Crystal, Space group, System, Method, Remark, Result
amorphous In-Ga-Zn-O (In:Ga:Zn = 3:2:1), -, "O atom (neighbours Zn at 2.02 Å (which has 4 O), Zn at 2.08 Å (4 O), In at 2.13 Å (5 O), In at 2.44 Å (6 O), In at 2.45 Å (5 O); 2.45 Å from the defect) at interstitial H (charge -1; as H on metal; nearest metals In at 1.9 Å, In at 1.9 Å, Zn at 2.3 Å, In at 2.7 Å and Ga at 3.3 Å)", r2SCAN meta-GGA, such values missed their lab check; a learned potential made the glass; usually not the lowest form at this charge, nuclear quadrupole coupling constant C_Q of ¹⁷O -1.27 MHz; asymmetry parameter η of the electric field gradient tensor 0.39
bixbyite yttrium oxide, -, "Ni_Y center, charge 0, spin 1/2, on the Y site with 6 O at a mean 2.28 Å, about Ci symmetry, nucleus: O with 3 Y at 2.20 to 2.25 Å and 1 Ni at 2.33 Å, 2.33 Å from the atom with the most spin, mean of 2 alike", PBEsol on HSE06 geometries, -, isotropic ¹⁷O HFCC -35.8 MHz; ¹⁷O anisotropic HFCC A_aniso (A∥ = A_iso + 2A_aniso) -16.8 MHz; ¹⁷O quadrupolar coupling constant CQ -3.05 MHz; atomic spin population (Voronoi partitioning) 0.110 electrons
amorphous In-Ga-Zn-O (In:Ga:Zn = 3:1:2), -, "In atom (neighbours O at 2.08, 2.17, 2.18, 2.24 and 2.26 Å; H at 1.96 Å; nearest metal In at 3.16 Å; 1.96 Å from the defect) at an O vacancy holding two H (charge +2; as one H on metal and a hydroxyl; the missing O was bonded to 4 In; nearest metals In at 2.1 Å, In at 2.3 Å, In at 2.3 Å, In at 2.6 Å and Ga at 3.5 Å)", r2SCAN meta-GGA, "such values missed their lab check, which had only other elements; a learned potential made the glass", ¹¹⁵In quadrupolar coupling constant C_Q 212 MHz; asymmetry parameter η of the electric field gradient tensor 0.40
Mo at the coincidence interface of Ir(111) with Ta-terminated WC-type TaN(0001), -, "substituting on the most compressed Ir site, one solute atom per 1.02 nm², matched at 16:13 surface cells, rotated by 13.9°, TaN strained by 2.7% and 2.7%", r2SCAN meta-GGA, "not checked against measurements; an idealized interface, with no sites tried inside the TaN", segregation energy relative to a substitutional site in bulk Ir (negative = favorable segregation) 0.30 eV
monoclinic hafnium oxide, "P21/c, monoclinic", "(Lu_Hf–Al_Hf) defect complex, charge state -2", r2SCAN meta-GGA, -, QTAIM charge of a single O atom 0.8 Å away from the defect centre -1.45 e; QTAIM charge of a single O atom 2.2 Å away from the defect centre -1.38 e; ⟨q_Bader⟩ over 2 O atoms at 2.4 Å from the defect centre -1.39 e; QTAIM charge of a single Hf atom 2.8 Å away from the defect centre 2.64 e; QTAIM charge of a single Hf atom 3.0 Å away from the defect centre 2.65 e; ⟨q_Bader⟩ over 2 O atoms at 3.0 Å from the defect centre -1.33 e
cluster of 6 Mn atoms on Mo(110), -, "lowest-energy isomer identified, without surface reaction", r²SCAN+rVV10, this method missed its lab check, "Eb/n relative to isolated adatoms (positive = attractive) 0.30 eV; ΔE for detaching one adatom to infinite separation on the surface 0.43 eV; E_bind per atom, free-atom reference (positive = stable) 3.61 eV; energy to split into supported clusters of 4 and 2 atoms 0.67 eV; energy to split into supported clusters of 3 and 3 atoms 0.74 eV"
clean Al(111) surface, -, "F atom (bonded to Al of the surface) of the adsorbed product of the step WF6 → WF5* + F*, adsorbate coverage of 0.91 per nm²", r²SCAN ΔSCF on r²SCAN+rVV10 geometries, "its lab check passed, but had no case like this; the product may have lower forms", "F 1s core-level binding energy (CLBE, Fermi-level reference, aligned to one measured peak) 683.65 eV"
slab of Ge(111) whose top-layer atoms are each capped with one H, -, "etch step (*Ge)3GeH + Br2(g) → (*Ge)3GeBr + HBr(g) (Br2 replacing H), A_cell = 1.25 nm²", r²SCAN+rVV10, -, change in zero-point energy from isolated reactants to isolated products -0.03 eV